DFT results

Ru2FeSi [P4/mmm] by DFT-r2SCAN → shear elastic modulus 143 GPa, modulus of elasticity 363 GPa, negative ratio of transverse to axial strain 0.27, theoretical density 9.42 g/cm3, bulk modulus (K) 265 GPa, universal anisotropy index A^U 0.02
CaRuF5 [P21/c] by DFT-r2SCAN → average spin moment per Ru atom including induced moments 1 μB
BaAu2F8 [I-4] by DFT-r2SCAN → effective mass of holes in the a–b plane 37 mₑ, c-axis hole mass mh,c 40 mₑ
KPu(AsO4)2 [C2/m] by DFT-r2SCAN → magnetization 0.16 T
Y4NiMn3O12 [P-1] by r2SCAN+U shifted to the HSE06 gap → calculated absorption edge offset above Eg 0.17 eV, E_onset (direct absorption, α = 10/μm) 2.20 eV, optical absorption coefficient for vertical transitions at a wavelength of 589 nm 9.2 per μm, maximum theoretical PV efficiency for a 0.5-micrometer-thick absorber (direct absorption only) 23.3 %
Pd4TlSb2As [Imm2] by DFT-r2SCAN → absorptive part of the interband relative permittivity at 0.5 eV 109, absorptive part of the interband relative permittivity at 0.75 eV 65, absorptive part of the interband relative permittivity at 1 eV 43, absorptive part of the interband relative permittivity at 1.25 eV 31, absorptive part of the interband relative permittivity at 1.5 eV 27, absorptive part of the interband relative permittivity at 2 eV 16
ordered Bi2Te0.5S2.5 [C2/m] by r2SCAN+rVV10 → Bader partial charge averaged over Bi sites 1.25 e, Bader partial charge averaged over Te sites -0.60 e, Bader partial charge averaged over S sites -0.88 e
K2PdH2F8 [P2_1/c] by DFT-r2SCAN → average volume per atom 14 A^3/atom